crystal; space group; case; method; remark; result
AgSeO₃; #11; -; HSE; -; formation energy -0.34 eV/atom
CaMg2Se3; Immm; on the lattice of CaMg2S3; TASK; -; theoretical smallest direct gap 4.166 eV
AuPt₅; #123; -1.2% biaxial strain parallel to (001); HSE; -; volume 15.5 Å³/atom
TaLiNa₂S₄; #111; -; GGA-PBEsol; doubtful; hole mass (harmonic mean over directions) 3.500 m_e